DFT-PBEsol run on GeN4O2SiTi2 (P1) finished: calculated band gap = 2.48 eV
MACE-MPA-0 (machine-learned potential) run on AuSn3 (I4/mmm) finished: formation energy = 0.03 eV per atom